Calculated properties

gas-phase reaction CH3C(CH2)CH3 → CH3C(CH2)CH2 + H; a collision-limit estimate on ωB97M-V//PBE0-D3(BJ) with Lindemann falloff (remark: not checked against measurements); log10 of an upper bound on the rate constant in s⁻¹ (300 °C, in 100 Pa of N2) -16.7
rock salt ZnO with Na on 8.33% of the cation sites and In on 8.33% of the cation sites, stress-free, one quasi-random Zn40Na4In4O48 cell; r²SCAN+rVV10; volume per cation site 19.98 Å³
diamond cubic elemental silicon, S at a substitutional site, neutral, defect concentration 1 × 10²⁰ cm⁻³; HSE06 (partly with r²SCAN force constants) + T-matrix and Boltzmann transport (remark: the same calculation in r2SCAN missed its lab check; rough, as its electronic state depends on the k-points; the force constants are rough); mean phonon-defect scattering rate from the mass change alone (1 THz) 0.00052 ns⁻¹; mean phonon-defect scattering rate from the mass change alone (1.5 THz) 0.0029 ns⁻¹; mean phonon-defect scattering rate from the mass change alone (2 THz) 0.010 ns⁻¹; mean phonon-defect scattering rate from the mass change alone (3 THz) 0.087 ns⁻¹; mean phonon-defect scattering rate from the mass change alone (4 THz) 0.63 ns⁻¹; mean phonon-defect scattering rate from the mass change alone (6 THz) 0.98 ns⁻¹
free-standing (10-10) La2O3 slab (hexagonal, P-3m1) comprising 4 cation layers, 2 H2O adsorbed per side per 48 Å², (2×1) surface unit cell, indices of the 3.9 × 3.9 × 6.1 Å bulk cell; r²SCAN+rVV10 (remark: not checked against measurements); energy relative to the bulk hexagonal (P-3m1) phase and free H2O at 0 K 32.6 meV per cation
alpha-aluminium oxide in R-3c, S substitutional on O, ground-state structure at each charge state q; HSE06 (remark: not checked against measurements); relaxation volume (charge 0) 13.7 Å³; slope of the formation energy with tensile biaxial strain in the (001) plane (charge 0) -348 meV/%; slope of the formation energy with tensile strain under uniaxial stress along [100] (charge 0, minimum over orientations) -123 meV/%; slope of the formation energy with tensile strain under uniaxial stress along [100] (charge 0, maximum over orientations) -120 meV/%
polar orthorhombic (Pca21) HfO2 with Si on 6.25% of the cation sites and Sn on 6.25% of the cation sites, stress-free, one quasi-random Hf28Si2Sn2O64 cell, uniform polarization reversal with the polar and spacer layers swapping roles; HSE06 on r²SCAN+rVV10 geometries (remark: the polar phase is strongly distorted); calculated band gap (at the transition state) 6.0 eV
amorphous indium-gallium oxide (3:1 In:Ga), O atom (bonded to 4 In; 2.96 Å from the defect) at an O vacancy (charge +2; the missing O was bonded to 3 In and 1 Ga; nearest metals In at 2.2 Å, Ga at 2.2 Å, In at 2.3 Å, In at 2.5 Å and In at 3.3 Å); r²SCAN (remark: such values missed their lab check; a learned potential made the glass; the structure isn't a minimum in HSE06); quadrupole coupling C_Q of ¹⁷O 2.91 MHz; field-gradient asymmetry η 0.80
subsurface oxygen occupying an interstitial position in Ru(10-10), O coverage 4.3 atoms/nm² (3 per cell), most weakly bound atom at its most stable subsurface site within 2.15 Å of the surface, the rest staying adsorbed; RPBE on rescaled rev-vdW-DF2 geometries (remark: the same calculation in rev-vdW-DF2 missed its lab check on pure metals); energy relative to O on the surface 3.39 eV